{"formula": "aqueous-phase oxidation of Cd(OH)(H2O)2-SeH (a model cluster for CdSe) with Br2 at the Cd-Se bond", "case": "explicit solvation by 3 extra waters, 1 molar etchant, oxidation in more than one elementary step", "xc": "r2SCAN-D4/SMD//B3LYP-D4", "remark": "this method missed its lab check; no saddle was found, so a constrained structure stands in for it; includes the metal's uptake of water; the metal may hold too few waters", "first transition-state free energy referenced to the reactants at infinite separation (selenium–bromine bond formation, 25 °C) [kJ/mol]": 9.4, "free-energy change at 25 °C on going from the isolated reactants to the third transition state (formation of the Se-Br bond) [kJ/mol]": -82.7}
{"formula": "silicon–silicon bond cleavage of SiF3–SiH2CH3 by OH⁻ in water, modelling carbon-doped silicon", "case": "explicit solvation by 3 further H2O, 1 mol dm⁻³ etchant, by an associative mechanism", "xc": "LC-ωPBE-D3(BJ)/SMD//B3LYP-D4", "remark": "this method missed its lab check", "Gibbs free energy of the first transition state (Si-O bond formation and 2 H transfers) relative to the separated reactants at 25 °C [kJ/mol]": 41.1, "relative free energy ΔG of the adduct IM1 at 25 °C (separated reactants taken as zero) [kJ/mol]": -59.7, "ΔG‡ of TS2 (Si–Si scission, 25 °C) measured from the separated reactants [kJ/mol]": 55.8, "free energy of intermediate 2, with the bond cleaved and a new group on the centre, relative to the isolated reactants at 25 °C [kJ/mol]": 41.0, "G(TS3, 2 H transfers) − ΣG(isolated reactants) at 25 °C [kJ/mol]": 44.5, "ΔG of the product complex vs. separated reactants (25 °C) [kJ/mol]": -163.5}